Relaxed structures from a DFT study of P substituting for Co at the Σ3 (112)[1-10] symmetric tilt grain boundary in fluorite CoSi2

They can include metastable forms and reference structures, such as a clean host or a free molecule. Learned potentials proposed many of the starting structures, and made any amorphous part.

A periodic cell (Co65PSi132), relaxed in r2SCAN with the first 27 atoms held:
198
Lattice="11.276 0 0 0 9.2068 0 0 0 24.1439" pbc="T T T"
Si 0.94 2.665 0.966
Si 4.698 2.665 0.966
Si 8.457 2.665 0.966
Co 0.94 4.941 1.145
Co 4.698 4.941 1.145
Co 8.457 4.941 1.145
Si 0.94 7.253 1.174
Si 4.698 7.253 1.174
Si 8.457 7.253 1.174
Si 0.94 2.049 22.768
Si 4.698 2.049 22.768
Si 8.457 2.049 22.768
Si 0.94 6.707 22.861
Si 4.698 6.707 22.861
Si 8.457 6.707 22.861
Co 0.94 4.336 22.952
Co 4.698 4.336 22.952
Co 8.457 4.336 22.952
Si 2.819 5.311 23.992
Si 6.578 5.311 23.992
Si 10.336 5.311 23.992
Co 2.819 7.699 24.004
Co 6.578 7.699 24.004
Co 10.336 7.699 24.004
Si 2.819 0.884 24.141
Si 6.578 0.884 24.141
Si 10.336 0.884 24.141
Co 2.819 1.845 1.998
Co 6.576 1.845 1.998
Co 10.337 1.844 1.997
Si 2.818 8.717 2.093
Si 6.577 8.716 2.092
Si 10.336 8.716 2.092
Si 2.819 4.166 2.207
Si 6.576 4.165 2.205
Si 10.337 4.165 2.205
Si 0.939 1.116 3.185
Si 4.696 1.117 3.185
Si 8.456 1.114 3.177
Co 0.939 8.039 3.243
Co 4.697 8.039 3.243
Co 8.456 8.037 3.242
Si 0.941 5.699 3.268
Si 4.695 5.699 3.268
Si 8.457 5.697 3.269
Si 2.819 2.602 4.252
Si 6.574 2.598 4.25
Si 10.339 2.598 4.251
Co 2.818 4.916 4.348
Co 6.572 4.913 4.347
Co 10.34 4.913 4.346
Si 2.817 7.224 4.335
Si 6.575 7.222 4.332
Si 10.335 7.222 4.331
Co 0.942 1.849 5.349
Co 4.695 1.849 5.349
Co 8.456 1.84 5.338
Si 0.941 4.147 5.43
Si 4.694 4.147 5.429
Si 8.456 4.136 5.398
Si 8.456 8.743 5.414
Si 0.939 8.752 5.414
Si 4.697 8.752 5.415
Si 6.575 1.067 6.432
Si 10.337 1.067 6.432
Si 2.818 1.076 6.454
Si 2.816 5.671 6.513
Si 6.56 5.667 6.514
Si 10.349 5.667 6.514
Co 2.817 7.975 6.498
Co 6.572 7.968 6.497
Co 10.338 7.969 6.496
Si 0.941 2.584 7.54
Si 4.691 2.584 7.54
Si 8.454 2.591 7.522
Co 0.952 4.891 7.626
Co 4.681 4.891 7.625
Co 8.454 4.898 7.568
Si 0.942 7.194 7.574
Si 4.691 7.194 7.575
Si 8.455 7.2 7.577
Co 2.816 1.82 8.641
Co 6.575 1.809 8.607
Co 10.333 1.809 8.607
Si 2.815 8.723 8.642
Si 6.569 8.718 8.636
Si 10.337 8.718 8.636
Si 2.816 4.119 8.711
Si 6.583 4.114 8.655
Si 10.325 4.114 8.655
Si 0.93 1.026 9.707
Si 4.701 1.026 9.707
Si 8.453 1.044 9.666
Si 8.453 5.619 9.708
Si 0.927 5.588 9.784
Si 4.703 5.588 9.783
Co 0.932 7.934 9.775
Co 4.697 7.934 9.776
Co 8.453 7.976 9.789
Si 2.814 7.146 10.691
Si 6.578 7.132 10.686
Si 10.328 7.132 10.687
Si 2.814 2.452 10.772
Si 6.61 2.456 10.75
Si 10.295 2.457 10.75
Co 6.63 4.839 10.846
Co 10.273 4.838 10.845
Co 2.815 4.834 11.015
Si 0.834 3.896 11.822
Si 4.795 3.894 11.823
Co 8.452 1.532 11.954
Co 0.928 1.604 11.976
Co 4.697 1.603 11.976
Si 8.454 3.88 11.995
Si 8.453 8.379 12.024
Si 0.923 8.457 11.988
Si 4.708 8.455 11.989
Si 6.587 6.645 13.047
Si 10.318 6.646 13.048
Si 2.814 6.859 13.042
Si 2.814 2.006 13.232
P 2.814 4.431 13.205
Co 6.534 4.372 13.245
Co 10.375 4.373 13.246
Si 6.591 2.051 13.253
Si 10.312 2.052 13.253
Co 8.452 7.436 14.075
Co 0.934 7.453 14.062
Co 4.695 7.451 14.062
Si 0.92 0.572 14.167
Si 4.709 0.572 14.167
Si 8.452 0.554 14.153
Si 8.454 5.106 14.278
Si 0.867 5.166 14.322
Si 4.764 5.164 14.321
Co 6.579 1.233 15.323
Co 10.327 1.233 15.323
Co 2.814 1.269 15.319
Si 2.816 8.181 15.284
Si 6.579 8.152 15.266
Si 10.327 8.153 15.266
Si 6.58 3.561 15.354
Si 10.327 3.561 15.355
Si 2.814 3.487 15.566
Si 8.454 6.641 16.323
Si 0.94 6.67 16.339
Si 4.691 6.67 16.338
Si 8.453 2.017 16.433
Co 0.954 4.341 16.411
Co 4.677 4.34 16.41
Co 8.454 4.328 16.426
Si 0.904 2.002 16.45
Si 4.726 2.001 16.45
Co 2.816 7.393 17.43
Co 6.575 7.378 17.428
Co 10.333 7.38 17.427
Si 2.817 0.486 17.49
Si 6.581 0.472 17.493
Si 10.33 0.473 17.495
Si 2.817 5.102 17.542
Si 6.573 5.074 17.505
Si 10.334 5.076 17.506
Si 0.933 8.146 18.532
Si 4.699 8.145 18.532
Si 8.455 8.136 18.527
Co 0.935 1.236 18.602
Co 4.699 1.234 18.601
Co 8.455 1.232 18.6
Si 0.938 3.542 18.58
Si 4.696 3.541 18.58
Si 8.455 3.534 18.582
Si 2.818 6.594 19.611
Si 6.578 6.584 19.603
Si 10.335 6.585 19.602
Si 2.817 1.99 19.693
Si 6.576 1.987 19.691
Si 10.333 1.988 19.691
Co 2.818 4.283 19.687
Co 6.574 4.278 19.676
Co 10.336 4.278 19.676
Si 0.94 0.449 20.73
Si 4.699 0.449 20.73
Si 8.457 0.446 20.729
Si 8.455 5.053 20.744
Co 0.938 7.346 20.692
Co 4.701 7.346 20.692
Co 8.458 7.345 20.691
Si 0.938 5.055 20.75
Si 4.697 5.055 20.75
Si 2.82 8.115 21.722
Si 6.58 8.114 21.724
Si 10.335 8.114 21.724
Si 2.819 3.581 21.837
Si 6.578 3.582 21.834
Si 10.336 3.582 21.833
Co 2.819 1.18 21.914
Co 6.578 1.183 21.912
Co 10.336 1.183 21.912

A periodic cell (Co65PSi132), relaxed in r2SCAN with the first 27 atoms held:
198
Lattice="11.276 0 0 0 9.2068 0 0 0 24.1439" pbc="T T T"
Si 0.94 2.665 0.966
Si 4.698 2.665 0.966
Si 8.457 2.665 0.966
Co 0.94 4.941 1.145
Co 4.698 4.941 1.145
Co 8.457 4.941 1.145
Si 0.94 7.253 1.174
Si 4.698 7.253 1.174
Si 8.457 7.253 1.174
Si 0.94 2.049 22.768
Si 4.698 2.049 22.768
Si 8.457 2.049 22.768
Si 0.94 6.707 22.861
Si 4.698 6.707 22.861
Si 8.457 6.707 22.861
Co 0.94 4.336 22.952
Co 4.698 4.336 22.952
Co 8.457 4.336 22.952
Si 2.819 5.311 23.992
Si 6.578 5.311 23.992
Si 10.336 5.311 23.992
Co 2.819 7.699 24.004
Co 6.578 7.699 24.004
Co 10.336 7.699 24.004
Si 2.819 0.884 24.141
Si 6.578 0.884 24.141
Si 10.336 0.884 24.141
Co 2.819 1.828 1.993
Co 6.579 1.833 1.993
Co 10.335 1.833 1.994
Si 2.818 8.701 2.099
Si 6.578 8.701 2.097
Si 10.334 8.701 2.098
Si 2.819 4.143 2.196
Si 6.577 4.149 2.205
Si 10.336 4.149 2.204
Si 0.936 1.087 3.163
Si 4.699 1.087 3.163
Si 8.456 1.087 3.17
Co 0.936 8.01 3.249
Co 4.7 8.01 3.249
Si 0.938 5.666 3.272
Si 4.699 5.666 3.272
Si 8.456 5.665 3.277
Co 8.455 8.012 3.25
Si 2.819 2.551 4.252
Si 6.579 2.551 4.253
Si 10.333 2.551 4.254
Co 2.818 4.864 4.337
Si 2.817 7.174 4.324
Si 6.579 7.175 4.338
Si 10.332 7.176 4.338
Co 6.575 4.866 4.356
Co 10.338 4.867 4.355
Co 0.934 1.766 5.333
Co 4.702 1.766 5.333
Co 8.456 1.771 5.343
Si 0.939 4.069 5.41
Si 4.697 4.069 5.41
Si 8.456 4.069 5.413
Si 0.934 8.668 5.436
Si 4.7 8.668 5.436
Si 8.455 8.666 5.441
Si 2.818 0.976 6.412
Si 6.582 0.979 6.435
Si 10.328 0.979 6.435
Si 2.816 5.588 6.489
Si 6.569 5.574 6.532
Si 10.339 5.574 6.532
Co 2.816 7.875 6.512
Co 6.574 7.878 6.521
Co 10.335 7.878 6.521
Si 0.914 2.449 7.526
Si 4.717 2.447 7.526
Si 8.453 2.477 7.547
Co 0.96 4.772 7.619
Co 4.673 4.771 7.619
Co 8.454 4.785 7.604
Si 0.936 7.091 7.586
Si 4.696 7.091 7.585
Si 8.454 7.09 7.61
Si 2.816 3.9 8.489
Co 2.816 1.661 8.599
Co 6.575 1.677 8.629
Co 10.333 1.677 8.629
Si 6.585 3.989 8.673
Si 10.323 3.99 8.672
Si 2.815 8.581 8.662
Si 6.574 8.585 8.679
Si 10.33 8.585 8.68
Si 0.914 0.888 9.717
Si 4.718 0.887 9.717
Si 8.454 0.931 9.738
Si 0.861 5.494 9.74
Si 4.769 5.494 9.739
Si 8.452 5.476 9.783
Co 0.95 7.785 9.822
Co 4.677 7.784 9.821
Co 8.451 7.844 9.827
Si 2.816 2.163 10.736
Si 6.586 2.374 10.755
Si 10.319 2.375 10.755
Si 6.587 7.028 10.762
Si 10.316 7.028 10.762
Si 2.813 7.128 10.796
P 2.814 4.667 10.907
Co 6.543 4.719 10.857
Co 10.36 4.719 10.855
Co 0.94 1.559 11.963
Co 4.691 1.558 11.963
Co 8.453 1.557 11.99
Si 8.452 3.897 11.981
Si 0.871 8.438 12.024
Si 4.762 8.438 12.023
Si 8.454 8.415 12.033
Si 0.784 3.812 12.159
Si 4.845 3.812 12.159
Co 2.815 4.54 13.11
Si 2.816 2.184 13.225
Si 2.813 6.832 13.194
Si 6.575 6.761 13.169
Si 10.329 6.762 13.169
Si 6.589 2.169 13.274
Si 10.318 2.171 13.275
Co 6.631 4.501 13.335
Co 10.275 4.503 13.333
Co 0.925 7.589 14.141
Co 4.703 7.587 14.141
Co 8.452 7.57 14.144
Si 0.929 0.683 14.177
Si 4.699 0.682 14.177
Si 8.453 0.662 14.189
Si 4.693 5.25 14.277
Si 0.938 5.251 14.277
Si 8.453 5.247 14.373
Co 2.815 1.383 15.308
Si 2.814 3.704 15.308
Si 2.815 8.297 15.308
Si 6.578 8.265 15.322
Si 10.327 8.266 15.322
Co 6.577 1.339 15.351
Co 10.329 1.34 15.351
Si 6.584 3.655 15.405
Si 10.322 3.657 15.404
Si 0.94 2.119 16.434
Si 4.692 2.118 16.434
Co 0.952 4.435 16.41
Co 4.678 4.433 16.411
Si 0.939 6.748 16.354
Si 4.689 6.747 16.355
Si 8.453 6.743 16.382
Si 8.454 2.108 16.455
Co 8.454 4.421 16.497
Si 2.816 0.571 17.474
Si 6.573 0.551 17.503
Si 10.335 0.552 17.503
Si 2.817 5.167 17.514
Si 6.554 5.154 17.527
Si 10.355 5.156 17.526
Co 2.815 7.474 17.452
Co 6.568 7.455 17.47
Co 10.339 7.457 17.47
Si 0.941 8.214 18.548
Si 4.691 8.213 18.548
Co 0.94 1.307 18.597
Co 4.691 1.305 18.597
Co 8.454 1.289 18.611
Si 0.941 3.609 18.568
Si 4.692 3.607 18.569
Si 8.454 3.584 18.618
Si 8.454 8.201 18.552
Si 2.817 6.64 19.609
Si 6.574 6.63 19.622
Si 10.337 6.631 19.622
Si 2.817 2.041 19.695
Si 6.571 2.033 19.697
Si 10.338 2.034 19.697
Co 2.817 4.332 19.678
Co 6.569 4.323 19.689
Co 10.341 4.324 19.688
Si 0.942 0.484 20.72
Si 4.697 0.484 20.72
Si 8.457 0.476 20.73
Co 0.941 7.382 20.702
Co 4.696 7.381 20.702
Co 8.457 7.376 20.704
Si 0.942 5.089 20.756
Si 4.692 5.088 20.756
Si 8.455 5.085 20.757
Si 2.82 8.142 21.735
Si 6.577 8.138 21.734
Si 10.338 8.138 21.734
Si 2.819 3.601 21.829
Si 6.576 3.598 21.836
Si 10.338 3.598 21.835
Co 2.819 1.206 21.906
Co 6.577 1.202 21.909
Co 10.337 1.202 21.909

A periodic cell (Co65PSi132), relaxed in r2SCAN with the first 27 atoms held:
198
Lattice="11.276 0 0 0 9.2068 0 0 0 24.1439" pbc="T T T"
Si 0.94 2.665 0.966
Si 4.698 2.665 0.966
Si 8.457 2.665 0.966
Co 0.94 4.941 1.145
Co 4.698 4.941 1.145
Co 8.457 4.941 1.145
Si 0.94 7.253 1.174
Si 4.698 7.253 1.174
Si 8.457 7.253 1.174
Si 0.94 2.049 22.768
Si 4.698 2.049 22.768
Si 8.457 2.049 22.768
Si 0.94 6.707 22.861
Si 4.698 6.707 22.861
Si 8.457 6.707 22.861
Co 0.94 4.336 22.952
Co 4.698 4.336 22.952
Co 8.457 4.336 22.952
Si 2.819 5.311 23.992
Si 6.578 5.311 23.992
Si 10.336 5.311 23.992
Co 2.819 7.699 24.004
Co 6.578 7.699 24.004
Co 10.336 7.699 24.004
Si 2.819 0.884 24.141
Si 6.578 0.884 24.141
Si 10.336 0.884 24.141
Co 2.819 1.862 2.009
Co 6.577 1.86 2.011
Co 10.336 1.862 2.009
Si 2.819 8.736 2.088
Si 6.577 8.735 2.086
Si 10.335 8.736 2.088
Si 2.82 4.189 2.207
Si 6.577 4.186 2.207
Si 10.336 4.189 2.206
Si 0.938 1.159 3.21
Si 4.696 1.161 3.217
Si 8.457 1.162 3.217
Co 0.938 8.078 3.242
Co 4.697 8.079 3.241
Co 8.455 8.08 3.241
Si 0.939 5.744 3.258
Si 4.697 5.744 3.258
Si 8.456 5.745 3.258
Si 2.817 2.662 4.261
Si 6.577 2.66 4.265
Si 10.338 2.663 4.261
Co 2.819 4.979 4.334
Co 6.576 4.977 4.334
Co 10.333 4.979 4.334
Si 2.818 7.293 4.339
Si 6.576 7.292 4.34
Si 10.333 7.294 4.339
Co 0.939 1.935 5.379
Co 4.691 1.942 5.388
Co 8.463 1.943 5.388
Si 0.938 4.232 5.405
Si 4.697 4.235 5.414
Si 8.455 4.235 5.414
Si 0.94 8.845 5.403
Si 4.699 8.849 5.399
Si 8.456 8.849 5.399
Si 2.817 1.196 6.499
Si 6.577 1.199 6.489
Si 10.335 1.197 6.5
Si 2.817 5.792 6.482
Si 6.576 5.794 6.486
Si 10.336 5.793 6.481
Co 2.821 8.097 6.499
Co 6.577 8.102 6.494
Co 10.333 8.098 6.499
Si 0.936 2.733 7.543
Si 4.688 2.722 7.576
Si 8.461 2.722 7.575
Co 0.938 5.027 7.562
Co 4.699 5.038 7.566
Co 8.455 5.039 7.566
Si 0.938 7.332 7.564
Si 4.702 7.343 7.571
Si 8.45 7.344 7.571
Si 2.828 4.295 8.639
Si 6.576 4.282 8.647
Si 10.324 4.296 8.639
Si 2.82 8.872 8.64
Si 6.575 8.889 8.633
Si 10.33 8.873 8.64
Co 2.797 1.978 8.719
Co 6.575 1.98 8.684
Co 10.352 1.979 8.72
Si 0.937 1.179 9.685
Si 0.938 5.773 9.691
Si 4.709 5.808 9.688
Si 8.441 5.808 9.689
Co 0.936 8.075 9.75
Si 4.703 1.204 9.764
Si 8.447 1.205 9.766
Co 4.703 8.137 9.773
Co 8.445 8.138 9.773
Si 2.836 7.331 10.697
Si 6.574 7.343 10.717
Si 10.313 7.332 10.696
Si 6.574 2.657 10.847
Si 2.89 2.802 10.787
Si 10.257 2.801 10.788
Co 2.833 5.09 10.837
Co 6.573 5.062 10.834
Co 10.318 5.092 10.839
Si 0.936 4.124 11.75
Si 4.726 4.196 11.736
Si 8.423 4.199 11.734
Co 4.634 1.841 12.03
Co 8.51 1.844 12.031
Si 4.679 8.544 11.999
Si 8.472 8.545 11.999
P 0.934 1.058 12.062
Si 0.937 8.043 12.109
Si 2.838 6.366 12.999
Si 6.573 6.443 12.989
Si 10.31 6.367 13
Co 2.858 4.007 13.058
Co 10.29 4.008 13.058
Co 6.576 4.077 13.106
Si 2.734 1.78 13.263
Si 6.572 1.811 13.263
Si 10.411 1.78 13.262
Co 4.693 7.301 13.994
Co 8.454 7.302 13.993
Co 0.935 7.12 14.108
Si 4.689 0.394 14.218
Si 8.458 0.395 14.218
Si 0.935 4.826 14.208
Si 4.706 4.957 14.223
Si 8.443 4.958 14.223
Si 0.936 0.132 14.529
Si 6.574 7.979 15.221
Co 2.794 1.019 15.325
Co 10.354 1.02 15.325
Co 6.573 1.06 15.326
Si 2.814 3.376 15.29
Si 6.574 3.403 15.295
Si 10.335 3.376 15.29
Si 2.848 7.907 15.26
Si 10.299 7.907 15.259
Co 4.69 4.187 16.347
Co 8.459 4.187 16.346
Si 4.704 6.495 16.291
Si 8.446 6.496 16.291
Si 4.689 1.872 16.422
Si 8.459 1.872 16.422
Co 0.936 4.14 16.361
Si 0.938 6.44 16.355
Si 0.936 1.858 16.459
Co 2.827 7.228 17.425
Co 6.575 7.246 17.389
Co 10.324 7.229 17.424
Si 2.822 0.335 17.513
Si 6.577 0.35 17.496
Si 10.331 0.335 17.513
Si 2.812 4.924 17.466
Si 6.574 4.939 17.462
Si 10.336 4.925 17.466
Si 4.696 3.44 18.545
Si 8.458 3.44 18.545
Si 0.937 8.015 18.503
Si 4.702 8.027 18.501
Si 8.447 8.028 18.501
Co 0.938 1.117 18.608
Co 4.697 1.131 18.59
Co 8.455 1.132 18.59
Si 0.939 3.429 18.564
Si 2.82 6.492 19.605
Si 6.577 6.503 19.586
Si 10.335 6.492 19.604
Si 2.816 1.901 19.682
Si 6.575 1.91 19.672
Si 10.334 1.902 19.681
Co 2.819 4.19 19.66
Co 6.577 4.199 19.65
Co 10.334 4.191 19.66
Si 0.94 0.39 20.747
Si 4.699 0.396 20.735
Si 8.457 0.396 20.735
Si 0.939 4.99 20.722
Si 4.699 4.994 20.722
Si 8.454 4.994 20.722
Co 0.94 7.284 20.681
Co 4.702 7.29 20.678
Co 8.454 7.29 20.677
Si 2.822 8.073 21.706
Si 6.578 8.076 21.708
Si 10.335 8.074 21.706
Si 2.821 3.551 21.832
Si 6.578 3.555 21.826
Si 10.336 3.551 21.833
Co 2.82 1.15 21.919
Co 6.578 1.155 21.913
Co 10.335 1.151 21.919

A periodic cell (Co65PSi132), relaxed in r2SCAN with the first 27 atoms held:
198
Lattice="11.276 0 0 0 9.2068 0 0 0 24.1439" pbc="T T T"
Si 0.94 2.665 0.966
Si 4.698 2.665 0.966
Si 8.457 2.665 0.966
Co 0.94 4.941 1.145
Co 4.698 4.941 1.145
Co 8.457 4.941 1.145
Si 0.94 7.253 1.174
Si 4.698 7.253 1.174
Si 8.457 7.253 1.174
Si 0.94 2.049 22.768
Si 4.698 2.049 22.768
Si 8.457 2.049 22.768
Si 0.94 6.707 22.861
Si 4.698 6.707 22.861
Si 8.457 6.707 22.861
Co 0.94 4.336 22.952
Co 4.698 4.336 22.952
Co 8.457 4.336 22.952
Si 2.819 5.311 23.992
Si 6.578 5.311 23.992
Si 10.336 5.311 23.992
Co 2.819 7.699 24.004
Co 6.578 7.699 24.004
Co 10.336 7.699 24.004
Si 2.819 0.884 24.141
Si 6.578 0.884 24.141
Si 10.336 0.884 24.141
Co 6.576 1.847 2.006
Co 10.338 1.847 2.005
Co 2.82 1.851 2.003
Si 2.819 8.72 2.092
Si 6.579 8.718 2.09
Si 10.335 8.718 2.09
Si 2.819 4.178 2.197
Si 6.579 4.17 2.203
Si 10.335 4.169 2.202
Si 0.938 1.123 3.189
Si 4.7 1.123 3.19
Si 8.457 1.121 3.19
Co 0.937 8.045 3.244
Co 4.7 8.045 3.243
Co 8.457 8.045 3.243
Si 0.936 5.71 3.259
Si 4.701 5.71 3.258
Si 8.456 5.704 3.263
Si 2.819 2.628 4.233
Si 6.579 2.609 4.255
Si 10.334 2.609 4.255
Co 2.819 4.934 4.342
Co 6.58 4.926 4.341
Co 10.333 4.926 4.34
Si 2.819 7.245 4.334
Si 6.582 7.231 4.331
Si 10.33 7.23 4.331
Co 0.95 1.86 5.379
Co 4.688 1.86 5.38
Co 8.457 1.853 5.361
Si 0.936 4.177 5.389
Si 4.702 4.177 5.389
Si 8.457 4.152 5.418
Si 0.917 8.746 5.404
Si 4.719 8.745 5.404
Si 8.456 8.751 5.412
Si 2.819 1.045 6.314
Si 6.599 1.067 6.445
Si 10.314 1.068 6.445
Si 2.816 5.7 6.488
Si 6.579 5.673 6.509
Si 10.33 5.673 6.509
Co 2.818 8.012 6.523
Co 6.574 7.979 6.508
Co 10.337 7.979 6.508
Si 0.802 2.658 7.471
Si 4.831 2.658 7.471
Si 8.454 2.6 7.559
Co 0.947 4.889 7.604
Co 4.686 4.889 7.605
Co 8.454 4.909 7.604
Si 0.919 7.192 7.575
Si 4.716 7.192 7.574
Si 8.455 7.204 7.587
P 2.816 1.839 8.619
Co 10.363 1.83 8.65
Si 6.589 8.722 8.645
Si 10.319 8.723 8.646
Co 6.545 1.83 8.65
Si 6.595 4.153 8.693
Si 10.314 4.153 8.692
Si 2.816 4.273 8.669
Si 2.816 8.595 8.667
Si 8.455 1.061 9.717
Si 0.814 0.997 9.812
Si 4.818 0.996 9.812
Si 0.917 5.617 9.773
Si 4.713 5.617 9.774
Si 8.453 5.619 9.766
Co 0.957 7.977 9.79
Co 4.674 7.976 9.79
Co 8.454 7.978 9.796
Si 6.576 7.159 10.702
Si 10.331 7.159 10.702
Si 6.6 2.515 10.823
Si 10.307 2.515 10.823
Co 2.815 4.82 10.842
Si 2.815 7.115 10.754
Co 6.576 4.87 10.883
Co 10.33 4.87 10.883
Si 2.815 2.541 10.994
Co 0.95 1.574 11.98
Co 4.679 1.574 11.98
Co 8.452 1.597 11.986
Si 0.9 3.952 11.952
Si 4.73 3.952 11.951
Si 8.453 3.956 11.952
Si 0.936 8.382 12.043
Si 4.697 8.381 12.043
Si 8.455 8.424 12.023
Si 2.814 6.562 13.098
Si 6.573 6.622 13.056
Si 10.332 6.623 13.057
Co 2.815 4.279 13.225
Si 2.814 1.977 13.35
Si 6.564 2.034 13.28
Si 10.339 2.035 13.28
Co 6.581 4.358 13.265
Co 10.325 4.359 13.266
Co 0.939 7.407 14.08
Co 4.691 7.407 14.079
Co 8.453 7.439 14.061
Si 0.931 0.523 14.184
Si 4.697 0.523 14.184
Si 8.452 0.553 14.166
Si 0.945 5.078 14.298
Si 4.685 5.078 14.298
Si 8.453 5.107 14.309
Co 6.569 1.206 15.336
Co 10.335 1.206 15.336
Si 2.816 8.108 15.283
Si 6.575 8.129 15.27
Si 10.331 8.129 15.27
Co 2.814 1.177 15.372
Si 2.815 3.527 15.367
Si 6.574 3.543 15.366
Si 10.332 3.544 15.366
Si 0.937 6.621 16.334
Si 4.694 6.621 16.334
Si 8.453 6.636 16.325
Si 0.934 1.994 16.447
Si 4.695 1.993 16.447
Si 8.453 2.003 16.434
Co 0.94 4.306 16.436
Co 4.691 4.306 16.436
Co 8.453 4.317 16.44
Co 2.815 7.349 17.44
Co 6.574 7.36 17.428
Co 10.333 7.36 17.429
Si 2.816 0.446 17.522
Si 6.574 0.457 17.499
Si 10.334 0.457 17.499
Si 2.815 5.053 17.514
Si 6.569 5.059 17.51
Si 10.337 5.059 17.51
Si 0.935 8.119 18.526
Si 4.697 8.119 18.527
Si 8.453 8.123 18.524
Co 0.934 1.214 18.609
Co 4.697 1.213 18.609
Co 8.454 1.217 18.598
Si 0.937 3.515 18.592
Si 4.696 3.514 18.592
Si 8.454 3.517 18.591
Si 2.818 6.568 19.612
Si 6.577 6.573 19.604
Si 10.336 6.573 19.605
Si 2.816 1.973 19.694
Si 6.576 1.975 19.691
Si 10.331 1.975 19.691
Co 2.817 4.262 19.685
Co 6.575 4.266 19.683
Co 10.334 4.266 19.683
Si 0.939 0.437 20.737
Si 4.7 0.437 20.737
Si 8.457 0.439 20.731
Si 0.937 5.046 20.746
Si 4.696 5.046 20.746
Si 8.454 5.048 20.745
Co 0.939 7.338 20.692
Co 4.699 7.337 20.692
Co 8.456 7.339 20.689
Si 2.819 8.107 21.722
Si 6.578 8.108 21.721
Si 10.335 8.108 21.721
Si 2.819 3.576 21.84
Si 6.578 3.577 21.838
Si 10.336 3.577 21.838
Co 2.819 1.177 21.914
Co 6.579 1.179 21.914
Co 10.336 1.179 21.913
